- LaTl₂BiSe₄ (space group P2/m): r2SCAN formation energy from the elements -1.08 eV atom⁻¹